InGaZnO4 (amorphous, quench rate = 3 K/ps), O atom (of those within 4 Å) whose 1s level changes most at an O vacancy (charge 0); r2SCAN with half a core hole (remark: such values missed their lab check; a learned potential made the glass; some sites may ionize in a larger cell; some sites include a lasting rearrangement of the glass); site-to-site variation in the centroid shift of the oxygen K-edge absorption spectrum (1σ, 31 sites) 0.23 eV; ⟨ΔE_centroid⟩ (O K-edge XAS, same atom with defect minus without, mean over the 5 sites bonded to 1 In and 2 Ga) 0.02 eV; mean O K-edge center-of-mass shift with respect to the defect-free structure at the same site, 6 sites bonded to 1 In, 1 Ga and 1 Zn -0.17 eV
amorphous In-Ga-Zn oxide (In:Ga:Zn = 5:1:6), O atom (of those within 4 Å) whose 1s level changes most at an O vacancy (charge 0); r2SCAN with half a core hole (remark: such values missed their lab check; a learned potential made the glass; some sites may ionize in a larger cell; some sites include a lasting rearrangement of the glass); site-to-site variation in the centroid shift of the oxygen K-edge absorption spectrum (1σ, 26 sites) 0.24 eV; ⟨ΔE_centroid⟩ (O K-edge XAS, same atom with defect minus without, mean over the 3 sites bonded to 1 Ga and 3 Zn) 0.00 eV; mean O K-edge center-of-mass shift with respect to the defect-free structure at the same site, 3 sites bonded to 2 In, 1 Ga and 1 Zn -0.34 eV; ⟨ΔE_centroid⟩ (O K-edge XAS, same atom with defect minus without, mean over the 5 sites bonded to 1 In and 3 Zn) -0.11 eV
amorphous mixed oxide of indium, gallium and zinc in the atomic proportions 4:1:1, O atom (of those within 4 Å) whose 1s level changes most at an O vacancy (charge 0); r2SCAN with a full core hole (remark: such values missed their lab check; a learned potential made the glass; some sites may ionize in a larger cell; some sites aren't minima in HSE06; some sites include a lasting rearrangement of the glass); site-to-site variation in the centroid shift of the oxygen K-edge absorption spectrum (1σ, 25 sites) 0.18 eV; ⟨ΔE_centroid⟩ (O K-edge XAS, same atom with defect minus without, mean over the 4 sites bonded to 2 In and 1 Ga) -0.20 eV; ⟨ΔE_centroid⟩ (O K-edge XAS, same atom with defect minus without, mean over the 3 sites bonded to 2 In and 1 Zn) 0.03 eV; mean change in the first moment of the O K-edge absorption spectrum of each atom on introducing the defect, over the 3 O atoms bonded to 3 In -0.15 eV; ⟨ΔE_centroid⟩ (O K-edge XAS, same atom with defect minus without, mean over the 3 sites bonded to 3 In and 1 Zn) 0.02 eV; mean change in the first moment of the O K-edge absorption spectrum of each atom on introducing the defect, over the 6 O atoms bonded to 4 In -0.20 eV